{"formula": "Ca2ZnIn2", "sg": "Amm2", "xc": "r2SCAN", "enthalpy of formation [eV per atom]": -0.45}
{"formula": "RuNb2Ta", "sg": "#123", "xc": "r2SCAN", "CIE L*": 87, "a* coordinate in CIELAB color space": -2, "yellowness (b*)": 5, "C*": 5}
{"formula": "SnIn5Sr2", "sg": "#107", "xc": "r2SCAN", "optical dielectric constant (real part, 633 nm)": -9.0, "imaginary part of the dielectric function at 633 nm": 21}
{"formula": "Al9Ru2", "sg": "#14", "xc": "r2SCAN", "modulus of rigidity (G) [GPa]": 49.0, "Young's modulus [GPa]": 127, "ν": 0.29, "crystallographic density D_x [g cm⁻³]": 4.15, "bulk modulus B [GPa]": 97.4, "universal elastic anisotropy (A_U)": 0.67}
{"formula": "Np2SrRb3O9", "sg": "#156", "xc": "r2SCAN+U", "J_s [T]": 0.046}
{"formula": "Pt8MgY3", "sg": "#160", "xc": "r2SCAN", "calculated E_g (with SOC) [eV]": 0.00}
{"formula": "In2Ag8Sc", "sg": "#12", "xc": "r2SCAN", "average Sc Bader charge [e]": 1.61, "average Ag Bader charge [e]": -0.29, "average In Bader charge [e]": 0.35}
{"formula": "Sn6Co4Hf", "sg": "#121", "xc": "r2SCAN", "hafnium electric field gradient (V_zz) [×10²¹ V/m²]": 11.3, "asymmetry parameter η of the Hf EFG tensor": 0.00, "absolute value of eQV_zz/h at the hafnium nucleus [MHz]": 924, "highest nuclear quadrupole resonance frequency of hafnium [MHz]": 198, "cobalt electric field gradient (V_zz) [×10²¹ V/m²]": -2.19, "asymmetry parameter η of the Co EFG tensor": 0.11}
{"formula": "CsCl-type TcTi", "xc": "r2SCAN", "CIE L*": 75, "a* coordinate in CIELAB color space": 1, "yellowness (b*)": -5, "C*": 5}
{"formula": "Cs5CoO2Te", "sg": "P4/mmm", "xc": "HSE06", "calculated smallest direct band-gap energy E_g,dir [eV]": 1.93, "calculated E_g (with SOC) [eV]": 1.89}
{"formula": "GaRh6Mn", "sg": "#123", "xc": "r2SCAN", "bulk elastic modulus [GPa]": 232}
{"formula": "FeMn3Ta2", "sg": "#194", "xc": "r2SCAN", "average volume of tantalum atoms by Bader partitioning [Å^3]": 15.4, "average volume of manganese atoms by Bader partitioning [Å^3]": 12.5, "average volume of iron atoms by Bader partitioning [Å^3]": 13.1}
{"formula": "Mn2P2O7", "sg": "P21/c", "xc": "r2SCAN+U", "electron density-of-states effective mass [m₀]": 0.48, "effective DOS N_c (T = 300 K) [per cm³]": 8.4e+18, "energy difference from the first conduction band to the next with the same spin [eV]": 0.60, "hole mass [m₀]": 5.7, "m_h* (DOS) [m₀]": 7.5, "effective density of states at the valence band edge at 300 K [per cm³]": 5.1e+20}
{"formula": "AgNbZr", "sg": "#129", "xc": "r2SCAN", "plasma frequency ω_p [eV]": 4.79, "root-mean-square Fermi velocity [×10⁵ m/s]": 4.55, "resistivity–mean free path product (ρλ) [×10⁻¹⁶ Ω m²]": 10.2, "ω_p,min [eV]": 3.95, "highest plasma frequency ω_p in any direction [eV]": 5.16, "figure of merit ρλ along the optimal transport axis [×10⁻¹⁶ Ω m²]": 8.62}
{"formula": "Fe2ZrScGe2C", "sg": "#8", "xc": "r2SCAN", "elastic stiffness constant C44 [GPa]": 116, "elastic stiffness constant C55 [GPa]": 74.2, "elastic stiffness constant C66 [GPa]": 81.3, "elastic stiffness constant C15 [GPa]": 14.5, "elastic stiffness constant C25 [GPa]": 1.1, "elastic stiffness constant C35 [GPa]": -4.4}
{"formula": "SnPt3Ca2", "sg": "#166", "xc": "r2SCAN", "imaginary dielectric function ε_2 (interband only) at 3 eV": 6.7, "imaginary dielectric function ε_2 (interband only) at 5 eV": 5.4}